Crystal; Case; Theory; Remark; Result
In- and Ta-codoped o-Hf0.5Zr0.5O2 (Pca2₁), In at 12.5% and Ta at 12.5% of the cation sublattice; stress-free, one quasi-random Hf12Zr12In4Ta4O64 cell; HSE06; -; "ε_r^S (static, mean) 23.8; static relative permittivity ε_r along the long axis a at constant strain 20.1; ε_22^S (static) 26.0; ε_33^S (static, polar axis c) 25.1"
HfO2 with the monoclinic P21/c structure and 6.25% cationic substitution by Sn; stress-free, one quasi-random Hf30Sn2O64 cell; PBEsol; -; "ε_r^S (static, mean) 18.1; lowest principal clamped static permittivity ε^S 14.9; ε_2^S (static, ε_1^S ≤ ε_2^S ≤ ε_3^S, principal values) 18.7; largest principal static relative permittivity ε^S 20.7"
perovskite SrTiO3; (111) film at -3% biaxial strain, space group C2/m, pseudocubic axes a ≤ b ≤ c, single domain at 0 K and fixed strain; r²SCAN+rVV10 with PBEsol's Born charges and ε∞; "this method missed its lab check; functionals disagree over twofold along one direction; omits the quantum motion that keeps real SrTiO3 non-polar"; "mean zero-frequency dielectric permittivity ε(0) 194; out-of-plane static κ 307; ε_s along a 191; zero-frequency dielectric constant for E ∥ b 196; static dielectric constant along c 196"
polar o-HfO2 with 12.5% of the cations replaced by Ce; (001) film at 0% biaxial strain, one quasi-random Hf28Ce4O64 cell; r2SCAN; not checked against measurements; "ε_r^S (static, mean) 24.3; ε_⊥ (static, normal to the film plane, fixed strain) 25.6; mean optical dielectric constant 5.01; static relative permittivity ε_r along the long axis a at constant strain 21.3; ε_22^S (static) 25.9; ε_33^S (static, polar axis c) 25.6"
tetragonal (P42/nmc) HfO2 with Cd on 9.38% of the cation sites and compensating vacancies on 4.69% of the O sites; stress-free, one quasi-random Hf29Cd3O61 cell; r2SCAN; "the same calculation in r2SCAN+rVV10 missed its lab check; the tetragonal cell is distorted, and is tetragonal only on average; linear only in small fields"; "ε_r^S (static, mean) 29.6; lowest principal clamped static permittivity ε^S 24.0; ε_2^S (static, ε_1^S ≤ ε_2^S ≤ ε_3^S, principal values) 29.0; largest principal static relative permittivity ε^S 35.8"
rutile-type TiO2–GeO2 superlattice with (001) interfaces; 2 and 2 cation planes in turn, stress-free, space group P-421m, the ideal rutile cell's axes a ≤ b, single domain at 0 K and fixed strain; LDA; "the same calculation in r2SCAN+rVV10 missed its lab check; undoped rutile TiO2 comes out much too soft"; "mean zero-frequency dielectric permittivity ε(0) 120; out-of-plane ε_s 29.2; ε_s along a 166; zero-frequency dielectric constant for E ∥ b 166; static dielectric constant along c 29.2"
monoclinic (P21/c) ZrO2 with La on 6.25% of the cation sites and compensating vacancies on 1.56% of the O sites, with the dopants filling adjacent cation planes in turn, normal to the polar phase's b axis; stress-free, Zr30La2O63 cell; r²SCAN+rVV10; -; "ε_r^S (static, mean) 20.8; lowest principal clamped static permittivity ε^S 17.4; ε_2^S (static, ε_1^S ≤ ε_2^S ≤ ε_3^S, principal values) 21.8; largest principal static relative permittivity ε^S 23.1"
Ge:Hf0.5Zr0.5O2, monoclinic P21/c, with Ge on 3.12% of cation sites and uncompensated V_O on 3.12% of O sites; stress-free, one quasi-random Zr16Hf15GeO62 cell; LDA; not checked against measurements; "ε_r^S (static, mean) 18.7; mean optical dielectric constant 5.33; lowest principal clamped static permittivity ε^S 15.3; ε_2^S (static, ε_1^S ≤ ε_2^S ≤ ε_3^S, principal values) 19.2; largest principal static relative permittivity ε^S 21.6"
polar orthorhombic ZrO2 whose cation sites are 12.5% Gd and 6.25% Ti, with 3.12% of the O sites vacant to compensate; stress-free, one quasi-random Zr26Gd4Ti2O62 cell; r²SCAN+rVV10; the polar phase is strongly distorted; "ε_r^S (static, mean) 27.0; static relative permittivity ε_r along the long axis a at constant strain 22.6; ε_22^S (static) 27.8; ε_33^S (static, polar axis c) 30.7"
vacancy-compensated In-doped HfO2 (monoclinic, P21/c) with 6.25% In on cation sites and 1.56% vacancies on O sites; clamped to the polar phase's (111) plane at 0% biaxial strain, in its own lowest orientation, one quasi-random Hf30In2O63 cell; r²SCAN+rVV10; "not checked against measurements; the monoclinic phase is strongly distorted"; "ε_r^S (static, mean) 24.9; ε_r,⊥ (static, clamped), long axis ~55° and twofold axis ~55° to the film's normal, normal within its acute angle 20.6; mean optical dielectric constant 4.53; lowest principal clamped static permittivity ε^S 15.2; ε_2^S (static, ε_1^S ≤ ε_2^S ≤ ε_3^S, principal values) 22.0; largest principal static relative permittivity ε^S 37.4"
polar orthorhombic ZrO2 whose cation sites are 3.12% Y and 3.12% Ga, with 1.56% of the O sites vacant to compensate; stress-free, one quasi-random Zr30YGaO63 cell; r²SCAN+rVV10; -; "ε_r^S (static, mean) 26.3; static relative permittivity ε_r along the long axis a at constant strain 21.5; ε_22^S (static) 26.8; ε_33^S (static, polar axis c) 30.4"
P42/nmc-phase ZrO2 whose cation sites are 3.12% Ca and whose O sites are 1.56% vacant, the vacancies compensating the dopant; clamped to the polar phase's (001) plane at -2% biaxial strain, in its own lowest orientation, one quasi-random Zr31CaO63 cell; LDA; the same calculation in r2SCAN+rVV10 missed its lab check; "ε_r^S (static, mean) 34.1; out-of-plane static permittivity at fixed strain, fourfold axis in plane 42.7; lowest principal clamped static permittivity ε^S 21.3; ε_2^S (static, ε_1^S ≤ ε_2^S ≤ ε_3^S, principal values) 37.8; largest principal static relative permittivity ε^S 43.1"
polar orthorhombic (Pca21) Hf0.5Zr0.5O2 with La on 6.25% of the cation sites and compensating vacancies on 1.56% of the O sites; (111) film at +2% biaxial strain, one quasi-random Hf15Zr15La2O63 cell; PBEsol; not checked against measurements; "ε_r^S (static, mean) 29.2; ε_⊥ (static, normal to the film plane, fixed strain) 27.6; mean optical dielectric constant 5.27; static relative permittivity ε_r along the long axis a at constant strain 23.8; ε_22^S (static) 30.4; ε_33^S (static, polar axis c) 33.5"
polar o-Hf0.5Zr0.5O2 with 6.25% of the cations replaced by Ce; (001) film at +3% biaxial strain, one quasi-random Hf15Zr15Ce2O64 cell; r²SCAN+rVV10; not checked against measurements; "ε_r^S (static, mean) 28.4; ε_⊥ (static, normal to the film plane, fixed strain) 29.3; mean optical dielectric constant 5.02; static relative permittivity ε_r along the long axis a at constant strain 22.3; ε_22^S (static) 33.7; ε_33^S (static, polar axis c) 29.3"
vacancy-compensated Sc-doped Pca2₁ HfO2, Sc on 6.25% of cation sites and vacancies on 1.56% of O sites; (001) film at 0% biaxial strain, one quasi-random Hf30Sc2O63 cell; r²SCAN+rVV10; not checked against measurements; "ε_r^S (static, mean) 20.8; ε_⊥ (static, normal to the film plane, fixed strain) 21.7; mean optical dielectric constant 4.70; static relative permittivity ε_r along the long axis a at constant strain 18.5; ε_22^S (static) 22.1; ε_33^S (static, polar axis c) 21.7"
8-formula-unit anatase TiO2 cell containing 1 Ca_Ti and 2 F_O; lowest arrangement found, stress-free, space group P-42m, the ideal anatase cell's axes a ≤ b, single domain at 0 K and fixed strain; r²SCAN+rVV10 with PBEsol's Born charges and ε∞; this method missed its lab check; "mean zero-frequency dielectric permittivity ε(0) 36.3; ε_s along a 44.0; zero-frequency dielectric constant for E ∥ b 44.0; static dielectric constant along c 20.7"